- SrAl2TiO6 in R32, P = 5 GPa: r²SCAN (remark: doubtful) electron effective mass 1.88 m₀
- ordered Ge2.5Sn0.5N4 in Pm, (100) biaxial strain, ε = -1%: GGA-PBE electron effective mass 0.21 m₀
- 24R-silicon carbide in R3m, uniaxial [11-20] strain of +0.75%: GGA-PBE electron effective mass 0.45 m₀ [experiment: unstrained SiC (phase not stated): electron mass = 0.6 m_e]
- LaSc2S4Br in P4/mmm: GGA-PBE electron effective mass 0.73 m₀